{"formula": "polar orthorhombic (Pca21) ZrO2 with Gd on 3.12% of the cation sites and Ta on 3.12% of the cation sites", "case": "stress-free, one quasi-random Zr30GdTaO64 cell", "xc": "r²SCAN+rVV10", "effective coordination number of Gd": 6.8, "mean bond length of Gd [Å]": 2.290, "effective coordination number of Zr": 6.7, "mean bond length of Zr [Å]": 2.146, "effective coordination number of Ta": 6.5, "mean bond length of Ta [Å]": 2.046}
{"formula": "(Gd,Ge):Hf0.5Zr0.5O2, tetragonal P42/nmc, 12.5% Gd plus 6.25% Ge cation-site substitution with compensating vacancies on 3.12% of O sites", "case": "stress-free, one quasi-random Hf13Zr13Gd4Ge2O62 cell", "xc": "r²SCAN+rVV10", "effective coordination number of Gd": 7.4, "mean bond length of Gd [Å]": 2.339, "effective coordination number of Hf": 6.7, "mean bond length of Hf [Å]": 2.140, "effective coordination number of Zr": 6.5, "mean bond length of Zr [Å]": 2.145}
{"formula": "antipolar Pbca phase of ZrO2 with Gd substituted on 6.25% of the cation sites and 1.56% of the O sites vacant for charge compensation", "case": "clamped to the polar phase's (001) plane at +3% biaxial strain, in its own lowest orientation, one quasi-random Zr30Gd2O63 cell", "xc": "r²SCAN+rVV10", "effective coordination number of Gd": 6.4, "mean bond length of Gd [Å]": 2.314, "effective coordination number of Zr": 6.6, "mean bond length of Zr [Å]": 2.165, "effective coordination number of O": 3.4, "mean bond length of O [Å]": 2.168}
{"formula": "P21/c ZrO2 co-doped with 6.25% Gd and 6.25% Sc on the cation sublattice, charge-compensated by vacancies on 3.12% of O sites", "case": "stress-free, one quasi-random Zr28Gd2Sc2O62 cell", "xc": "r²SCAN+rVV10", "effective coordination number of Gd": 6.7, "mean bond length of Gd [Å]": 2.307, "effective coordination number of Zr": 6.6, "mean bond length of Zr [Å]": 2.137, "effective coordination number of Sc": 5.8, "mean bond length of Sc [Å]": 2.110}
{"formula": "monoclinic Hf0.5Zr0.5O2, space group P21/c, doped with gadolinium (12.5% of cation sites) and containing 3.12% compensating oxygen vacancies", "case": "clamped to the polar phase's (001) plane at 0% biaxial strain, in its own lowest orientation, one quasi-random Hf14Zr14Gd4O62 cell", "xc": "r²SCAN+rVV10", "effective coordination number of Gd": 6.7, "mean bond length of Gd [Å]": 2.309, "effective coordination number of Hf": 6.5, "mean bond length of Hf [Å]": 2.117, "effective coordination number of Zr": 6.5, "mean bond length of Zr [Å]": 2.135}
{"formula": "Gd-doped tetragonal (P42/nmc) Hf0.5Zr0.5O2 with Gd on 6.25% of cation sites and compensating vacancies on 1.56% of O sites", "case": "clamped to the polar phase's (111) plane at 0% biaxial strain, in its own lowest orientation, one quasi-random Hf15Zr15Gd2O63 cell", "xc": "r²SCAN+rVV10", "remark": "the tetragonal cell is distorted, and is tetragonal only on average", "effective coordination number of Gd": 7.8, "mean bond length of Gd [Å]": 2.361, "effective coordination number of Hf": 6.5, "mean bond length of Hf [Å]": 2.126, "effective coordination number of Zr": 6.9, "mean bond length of Zr [Å]": 2.160}
{"formula": "ZrO2:(Gd,Nb) in the polar Pca2₁ phase, on 6.25% and 6.25% of cation sites respectively", "case": "stress-free, one quasi-random Zr28Gd2Nb2O64 cell", "xc": "r²SCAN+rVV10", "effective coordination number of Gd": 6.8, "mean bond length of Gd [Å]": 2.292, "effective coordination number of Zr": 6.7, "mean bond length of Zr [Å]": 2.146, "effective coordination number of Nb": 6.4, "mean bond length of Nb [Å]": 2.042}
{"formula": "antipolar Pbca polymorph of HfO2 co-substituted with gadolinium (12.5% of metal sites) and cerium (6.25% of metal sites) and compensated by oxygen vacancies (3.12% of oxygen sites)", "case": "stress-free, one quasi-random Hf26Gd4Ce2O62 cell", "xc": "r²SCAN+rVV10", "effective coordination number of Gd": 6.9, "mean bond length of Gd [Å]": 2.326, "effective coordination number of Hf": 6.6, "mean bond length of Hf [Å]": 2.132, "effective coordination number of Ce": 7.5, "mean bond length of Ce [Å]": 2.316}
{"formula": "Gd-doped polar orthorhombic HfO2 (Pca2₁) with Gd on 6.25% of cation sites and charge-compensating vacancies on 1.56% of O sites", "case": "(111) film at -3% biaxial strain, one quasi-random Hf30Gd2O63 cell", "xc": "r²SCAN+rVV10", "effective coordination number of Gd": 6.4, "mean bond length of Gd [Å]": 2.268, "effective coordination number of Hf": 6.6, "mean bond length of Hf [Å]": 2.107, "effective coordination number of O": 3.4, "mean bond length of O [Å]": 2.112}